Computed values

gaseous IrCl(OH), name: chloro(hydroxo)iridium | ωB97M-V//ωB97X-D3(BJ) | spin multiplicity of the lowest electronic state: 4
initially bare CoSi2(111), ending in a Si-Co-Si trilayer, after adsorbing 8.2 H per nm², removal of one surface atom as SiH4(g), 1.10 nm² cell | rev-vdW-DF2//r²SCAN+rVV10 (remark: not checked against measurements; an upper bound) | lowest removal energy found among the sites, with any ligands supplied by the surface: 3.02 eV
V_Si on the Rh/Si-terminated (010) surface of MnP-type RhSi, ideal cut | r2SCAN (remark: not checked against measurements; a lower path may exist) | Vineyard frequency prefactor, [100] crossing hop: 54 THz | abs(ν‡), imaginary mode at the transition state, across [100]: 3.9 THz
amorphous mixed oxide of indium, gallium and zinc in the atomic proportions 1:1:4, O atom (neighbours Ga at 1.81 Å (which has 3 O), Zn at 2.02 Å (5 O), In at 2.14 Å (5 O); 2.98 Å from the defect) at an O vacancy (charge +1; the missing O was bonded to 2 Ga and 1 Zn; nearest metals Ga at 1.6 Å, Zn at 1.8 Å, Ga at 2.0 Å, Ga at 3.3 Å and Ga at 3.4 Å) | HSE06 on r²SCAN geometries (remark: a learned potential made the glass; it may ionize in a larger cell; this form is never the stable one in HSE06) | site-projected s spin magnetisation (PAW sphere): 0.004 electrons | np↑ − np↓ within the atomic PAW sphere: 0.062 electrons
N₂ on an otherwise clean Ru(0001) surface, coverage 0.99 per nm², intact | r²SCAN+rVV10 (remark: this method missed its lab check) | ΔE_ads (negative means binding): -0.82 eV
gaseous ZrCl4(AsH3), name: (arsine)tetrachlorozirconium | r²SCAN-D4//ωB97X-D3(BJ) (remark: not checked against measurements) | vertical IP: 9.89 eV | adiabatic IE: 9.36 eV | vertical electron affinity: 0.97 eV | AEA: 1.46 eV | VDE (anion): 1.82 eV
InGaZnO₄ in No. 10, (Mg_Zn–Sn_Ga) defect complex, Ga and Zn ordered in rows, charge +1, atom: Mg with 5 O at 1.94 to 2.22 Å, part of the defect | r²SCAN ΔSCF (remark: such values missed their lab check, which had only other elements; the frozen core may make Mg's shifts 10 to 20% too large) | Mg 2p XPS chemical shift vs. Mg on the Zn site (q = 0): 0.32 eV | initial-state term of ΔEB(Mg 2p) (reference: Mg on the Zn site, defect charge 0): 0.33 eV | core-hole screening contribution to the Mg 2p binding-energy shift with respect to substitutional Mg_Zn with charge 0: -0.01 eV
shorted FeCAP made of (001)-oriented Pca21 Hf₀.₅Zr₀.₅O₂ and W(110) electrodes, 8 cation planes thick, ordered alloy, bcc W strained to fit the film, abrupt single-domain model, polarization counted from cubic fluorite, with 1/2 F added for each outermost cation at its top interface, polarized away from the top interface | r²SCAN+rVV10 (remark: not checked against measurements) | change in the top electron barrier on going from the stoichiometric to the off-stoichiometric interface: -0.17 eV
rhombohedral YOF in No. 166, Znᵢ defect, with the pure elements as reservoirs | r²SCAN with HSE06 band edges (remark: a lower state may be missing; not checked against measurements) | defect formation energy with EF halfway between the VBM and CBM: 2.98 eV | energetically most favorable charge state, Fermi level halfway between VBM and CBM: 2 e
a single Mo adatom on bare α-Al2O3(0001), unreacted with the surface | HSE06+D3(BJ)//r²SCAN+rVV10 (remark: the same calculation in r2SCAN+rVV10 missed its lab check) | E_bind vs. free atom (> 0 if bound): 1.34 eV
amorphous In-Ga-Zn oxide (In:Ga:Zn = 1:3:6), Zn atom (bonded to 4 O at 1.90 to 2.08 Å), defect-free, quenched sample 3 | LAK on r²SCAN geometries (remark: such values missed their lab check; a learned potential made the glass) | ⁶⁷Zn quadrupolar coupling constant C_Q: -16.5 MHz
MoOI_ads on molybdenum (321) | rev-vdW-DF2 | ZPE change on adsorption: 0.03 eV | total net Bader charge summed over the adsorbate atoms: -1.13 e | ΔΦ_ads at an area of 1.11 nm² per adsorbate: -0.06 eV | highest harmonic wavenumber of the adsorbate: 485 cm⁻¹
Zr2Si in I4/mcm, 0.2 at.% excess Si | RPBE + transition-state theory with r²SCAN vibrations (remark: the same calculation in r2SCAN missed its lab check on diffusion in compounds; a lower path may exist) | in-plane (basal) diffusion activation energy Q of Si at 300 °C (net atomic transport, not tracer): 3.54 eV | log10[D_Si (cm² s⁻¹)] for net mass transport, not tracer diffusion, at 100 °C, ⊥ c: -49.5 | log10[D_Si (cm² s⁻¹)] for net mass transport, not tracer diffusion, at 300 °C, ⊥ c: -32.8 | log10[D_Si (cm² s⁻¹)] for net mass transport, not tracer diffusion, at 400 °C, ⊥ c: -28.2
antipolar Pbca phase of ZrO₂ with 6.25% Ce substitution on the cation sublattice, clamped to the polar phase's (001) plane at -3% biaxial strain, in its own lowest orientation, one quasi-random Zr30Ce2O64 cell | r²SCAN+rVV10 | ECN of Ce: 6.8 | d_mean(Ce), bond length: 2.257 Å | ECN of Zr: 6.8 | d_mean(Zr), bond length: 2.145 Å | ECN of O: 3.4 | d_mean(O), bond length: 2.148 Å
CH₃-functionalized a-SiO₂ with 4.1 Si-CH₃ sites per nm², In atom (in C2H6In; bonded to 2 C, and to O of the surface) of reacted InMe3 (split into C2H6In (on O) and CH3 (on Si)), coverage 0.69 per nm² | r²SCAN ΔSCF on r²SCAN+rVV10 geometries (remark: its lab check passed, but had no case like this; one small patch, and a learned potential made the glass; its calibration, in a metal, may not carry over; other products may be lower) | In 3d5/2 core-electron binding energy (CEBE) from the adsorbate-free substrate's vacuum level on a scale anchored to one measured line: 450.55 eV
otherwise H-covered 4H-SiC(000-1) with bilayer steps, reaction SiCl3CH3(g) → SiCl2CH3* + Cl* (dissociative adsorption; SiCl2CH3 goes to the C atom and Cl to the Si atom) at an atom of a step's edge and a top atom bonded to it (bare Si and bare C), 2.62 nm² cell | r²SCAN+rVV10 | d(Si–C) at the TS (bond formed): 3.01 Å | d(Cl–Si) at the TS (bond formed): 2.53 Å | d(Si–Cl) at the TS (bond cleaved): 2.15 Å | lower bound on the TS imaginary frequency: 77 cm⁻¹
Si(CH₃)₃* → Si(CH₃)₂* + CH₃* on Ir(111) | r²SCAN+rVV10//rev-vdW-DF2 (remark: not checked against measurements) | ΔrE for separately adsorbed species: -0.58 eV
GaN(0001), with OH on three in four of the top Ga atoms and H2O on the rest, (dimethylamino)trimethylsilane adsorbed, 1.05 nm² cell, gas at 10 Pa | transition-state theory on optB88-vdW//r²SCAN+rVV10 (remark: not checked against measurements; the polar slab has an unscreened field; the slab has a lower form) | log₁₀ of the equilibrium fractional surface coverage of the undissociated molecule at 250 °C, reactions excluded: -7.0
a single Mo adatom on Cu(111) with Ag in a quarter of its top layer | PBEsol (remark: the same calculation in r2SCAN+rVV10 missed its lab check on metal adatoms; the added element's arrangement is assumed) | adatom adsorption energy, E_ads = E(slab+atom) − E(slab) − E(atom): -3.083 eV
zinc-blende Si₀.₅Ge₀.₅, (Ga_Si–V_Si) defect complex, an ordered alloy, net spin 0 μB at charge -1 and 1 μB at charge -2 | r2SCAN (remark: the same atoms are lower as another defect; the spin is unsure; the pair isn't bound at some charges; this method missed its lab check) | (-1/-2) defect level above the top of the valence band: 0.51 eV | (-1/-2) defect level below the bottom of the conduction band: 0.26 eV
interstitial hydrogen in amorphous indium gallium oxide (In:Ga = 1:2), 180-atom sample no. 4 | HSE06 (remark: a learned potential made the glass; the activation energy is too high, to judge by measurements) | activation energy for long-range migration out of the deepest trap site, charge +1: 1.59 eV
Ne–W pair (neutral atoms, isolated), lowest electronic state found, positive if the W end is positive | scalar-relativistic r²SCAN | μ(R = 2 Å): -3.09 D | μ(R = 2.2 Å): -2.16 D | μ(R = 2.4 Å): -1.49 D | μ(R = 2.6 Å): -1.01 D | μ(R = 2.8 Å): -0.67 D | μ(R = 3 Å): -0.43 D
TaN in No. 189, r2SCAN structure | LAK | ⟨vF⟩: 7.96 ×10⁵ m/s
an isolated pair of neutral P and Pd atoms, lowest electronic state found, relative to the separate atoms | scalar-relativistic MP2 (remark: not checked against measurements) | interaction energy at a separation of 1.2 Å: 35.89 eV | interaction energy at a separation of 1.3 Å: 21.26 eV | interaction energy at a separation of 1.4 Å: 12.08 eV | interaction energy at a separation of 1.5 Å: 6.083 eV | interaction energy at a separation of 1.6 Å: 2.284 eV | interaction energy at a separation of 1.8 Å: -1.289 eV
Pca2₁ HfO₂ with 3.12% Mg on cation sites, compensated by vacancies on 1.56% of O sites, (111) film at 0% biaxial strain, one quasi-random Hf31MgO63 cell, single domain, axis 1 the long one and 3 along the polarization as counted from fluorite | r²SCAN+rVV10 (remark: not checked against measurements) | elastic constant C11: 390 GPa | elastic constant C22: 404 GPa | elastic constant C33: 402 GPa | elastic constant C23: 131 GPa | elastic constant C13: 115 GPa | elastic constant C12: 148 GPa
N–Au pair (neutral atoms, isolated), lowest electronic state found, head-on collision, by centre-of-mass energy | scalar-relativistic LDA (remark: not checked against measurements) | distance of closest approach at 1 eV: 1.425 Å | distance of closest approach at 3 eV: 1.371 Å | distance of closest approach at 10 eV: 1.253 Å | distance of closest approach at 30 eV: 1.090 Å | distance of closest approach at 100 eV: 0.874 Å | distance of closest approach at 300 eV: 0.676 Å
YNi₄B in No. 191 | LAK (remark: not checked against measurements) | ballistic-limit conductance per cross-sectional area, current crossing the (0001) plane: 0.627 ×10¹⁵ S/m² | ballistic-limit conductance per cross-sectional area, current crossing the (101̄0) plane: 0.334 ×10¹⁵ S/m² | ballistic-limit conductance per cross-sectional area, current crossing the (112̄0) plane: 0.338 ×10¹⁵ S/m² | ballistic-limit conductance per cross-sectional area, current crossing the (101̄1) plane: 0.481 ×10¹⁵ S/m² | ballistic conductance per area, mean over all planes: 0.474 ×10¹⁵ S/m²
gas-phase dissociative ionization e⁻ + SiMe3(OEt) → SiMe2(OEt) + CH3⁺ + 2 e⁻ | ωB97M-V//ωB97X-D3(BJ) (remark: not checked against measurements) | minimum energy thermochemically required for the reaction at 0 K: 13.80 eV
hydrogen-covered silicon (111) surface, reaction H* + H* → H2(g) (recombinative desorption) at two neighbouring top atoms (Si-H and Si-H), 1.15 nm² cell | rev-vdW-DF2//r²SCAN+rVV10 (remark: r2SCAN+rVV10 missed its lab check on barriers) | activation energy: 2.20 eV | activation energy of the reverse reaction starting from the adsorbed products: -0.02 eV | Ea,overall incl. desorption (largest energy increase from any state to a later one): 2.28 eV
gaseous AlMe3(PH3) | PBE0-D3(BJ) | magnitude of the dipole moment: 3.48 D | HOMO level: -7.05 eV | theoretical HOMO–LUMO gap: 6.47 eV | zero-point vibrational energy: 348.3 kJ mol⁻¹ | absolute entropy at 298 K (standard state): 424 J/(mol K) | harmonic wavenumber of the most intense infrared absorption: 705 cm⁻¹
clean (001) surface of monoclinic HfO₂, ordered monolayer of the sulfonic acid C18H38O3S (R-SO3H → RSO3* + H*, R = octadecyl, H* on a surface anion), 3.79 molecules per nm², 1 per cell | optB88-vdW on rev-vdW-DF2 geometries (remark: not checked against measurements) | energy of reaction per attached molecule starting from the unfunctionalised substrate and the gas (negative if downhill): -5.09 eV
gas-phase ion-pair formation e⁻ + AsN → As⁻ + N⁺ + e⁻, parent molecule: arsenic mononitride | ωB97M-V//ωB97X-D3(BJ) (remark: not checked against measurements) | minimum energy thermochemically required for the reaction at 0 K: 18.38 eV